Computed values

ScNbGe (P4/nmm) | DFT (r2SCAN) | bulk elastic modulus: 120 GPa
Ag2InF6 (P321) | DFT (r2SCAN) | formation energy from the elements: -1.9 eV atom⁻¹